DFT results

With MGGAC, we obtain for Zn2Al2S2Se3 (space group P-3m1) an electron effective mass m* of 0.35 m_e.

With DFT-PBEsol, we obtain for tetragonal KNaCdSnS₄ (space group I4̄) an electron effective mass m* of 0.28 m_e.

With DFT-PBEsol, we obtain for tetragonal Y₄Cu₄O₄SSe₃ (space group P4mm) an electron effective mass m* of 0.25 m_e.

With DFT-r2SCAN, we obtain for cubic Sr₃PBr₃ (space group Pm3̄m) an electron effective mass m* of 0.42 m_e.

With DFT-HSE06, we obtain for rhombohedral RbYSTe (space group R3m) an electron effective mass m* of 0.52 m_e.

Calculations on orthorhombic Al₃NP₂ (space group Imm2) with r²SCAN+D3(BJ) yield an electron effective mass m* of 0.36 m_e.

With optB88-vdW, we obtain for Pb4SnSe3Te2 (space group R3m) an electron effective mass m* of 0.15 m_e.

Calculations on tetragonal LiMg₂NS (space group P4/mmm) with DFT-PBEsol yield an electron effective mass m* of 0.20 m_e.